Crystal  Symmetry  System  Functional  Remark  Result
HfF4(100) with one added HfF4 unit  -  reaction Hf* + 4 F* + 4 SiH4(g) → HfH4(g) + 4 SiH3F(g) at the added Hf atom (originally bonded to 6 F), 1.52 nm² cell  ωB97M-V//r²SCAN+rVV10  r2SCAN+rVV10 missed its lab check on which materials etch  overall reaction energy per atom removed 6.76 eV
a single Co adatom on Ag(111) under 3% of biaxial tension  -  -  PBEsol  the same calculation in r2SCAN+rVV10 missed its lab check on metal adatoms  adsorption energy from the free atom (negative if bound) -2.764 eV
aqueous-phase oxidation of SiH(SiH<sub>3</sub>)<sub>2</sub>-SiH<sub>3</sub> (a model cluster for silicon) by HO<sub>2</sub>⁻ at the Si-Si bond  -  1 further explicit water, etchant at 1 mol/L, multistep oxidation  r²SCAN-D4/SMD//B3LYP-D4  this method missed its lab check; the change with temperature is unreliable; with so few waters the barrier may be far off  log10 of the Eyring rate per bond in s⁻¹ (80 °C, 1 mol/L of etchant) 7.5
clean h-La<sub>2</sub>O<sub>3</sub>(0001) surface  -  ordered monolayer of the sulfonic acid C10H5F17O3S (R-SO3H → RSO3* + H*, R = 1H,1H,2H,2H-perfluorodecyl, H* on a surface anion), 2.49 molecules per nm², 1 per cell  rev-vdW-DF2  this kind of calculation missed its lab check; such tilts were far too large; includes a rearrangement of the surface  tilt of the tails from the surface normal 51 degrees
zb-Al<sub>0.67</sub>Sc<sub>0.33</sub>N supercell whose cation sublattice is 4.17% hafnium and whose anion sublattice is 4.17% carbon  -  stress-free, one quasi-random Al30Sc16Hf2C2N46 cell  HSE06 on r²SCAN+rVV10 geometries  not checked against measurements  energy relative to the wurtzite phase 130.9 meV per formula unit
the reaction MoP(PF3)* → Mo(PF3)* + P* on Mo/N-terminated β-Mo2N(001)  -  -  harmonic transition-state theory on RPBE//rev-vdW-DF2  the saddle has no imaginary mode on a rigid slab; the barrier may be too low, as DFT didn't follow the whole path  log10 of the forward rate constant in s⁻¹ (200 °C) 5.5; log10 of the forward rate constant in s⁻¹ (300 °C) 6.8; log10 of the forward rate constant in s⁻¹ (400 °C) 7.7; log10 of the backward rate constant in s⁻¹ (300 °C, per site at unit coverages) 6.4
GaF3(01-12) at its fivefold site  -  reaction Ga(NMe3)2* + 3 F* → Ga vacancy + GaF3(NMe3)2(g) at a top Ga atom (originally bonded to 5 F), 2.01 nm² cell  HSE06-D3(BJ)//r²SCAN+rVV10  not checked against measurements; a state may be metastable  desorption energy of the etch product 2.52 eV
bare, unpassivated (100) MgO  -  F atom (bonded to C; F-C 1.32 Å; one of 2 alike) of intact adsorbed hexafluoroacetylacetone (enol), coverage 0.71 per nm²  r²SCAN on r²SCAN+rVV10 geometries  at best metastable, as a reacted form is lower; a bond of the surface opens  Bader charge of F (ground state) -0.65 e; Bader charge of F (with the core hole, counting its charge) 0.08 e; adsorbate's gain of Bader electrons with the core hole (which overstates the charge transfer) 0.17; range of the initial-state F 1s shifts over the like atoms (highest less lowest) 0.18 eV
polar Pca2_1 Hf<sub>0.5</sub>Zr<sub>0.5</sub>O<sub>2</sub>(001) slab between the V faces of two VN(111) electrodes shorted together  -  8 cation planes thick, ordered alloy, rock-salt VN strained to fit the film, abrupt single-domain model, polarization counted from cubic fluorite, polarized from bottom to top, with one O moved from the film's outermost layer into the electrode at the top interface, one per 79 Å², neutral cell, planes counted from the interface that the polarization points away from  r²SCAN+rVV10  not checked against measurements; an electrode reconstructed; the vacancy moved or changed its form; the defect may be spread over several sites  density of states at the Fermi level in cation plane 1 0.10 per eV per cation; density of states at the Fermi level in cation plane 2 0.0046 per eV per cation; density of states at the Fermi level in cation plane 3 0.00047 per eV per cation; density of states at the Fermi level in cation plane 4 4.2e-05 per eV per cation; density of states at the Fermi level in cation plane 5 5.9e-05 per eV per cation; density of states at the Fermi level in cation plane 6 0.00073 per eV per cation
amorphous AlN  -  reaction Al-N + CH3OH → Al-OCH3 + H-N of one molecule with one Al-N bond, at one 1.92 Å bond picked as typical, with the attacked Al bonded to 4 N, and the leaving N to 4 Al at angles of 102°, 106° and 124° to the bond, in the product  r²SCAN+rVV10  a learned potential made the glass; other bonds change too; the molecule falls apart with no barrier; the attacked bond doesn't fully break  distance from the attacked Al to the leaving N 1.93 Å; distance from the attacked Al to the molecule's O 1.94 Å; distance from the molecule's O to the transferred H 2.27 Å; distance from the leaving N to the transferred H 1.03 Å
cubic C (carbon)  Fd-3m, no. 227  O–Al defect pair (O<sub>C</sub>–Al<sub>C</sub>), charge -1, Cs symmetry  PBEsol at r²SCAN's lattice  -  mean distance from O to 2 C neighbours (for the defect's O) 1.399 Å
cubic Ta (tantalum)  Im-3m, no. 229  Ar hopping between interstitial positions  PBEsol on rescaled r²SCAN geometries  not checked against measurements  migration barrier for diffusion in three dimensions (without zero-point energy) 0.65 eV; migration barrier for diffusion in three dimensions (with zero-point energy from r2SCAN) 0.64 eV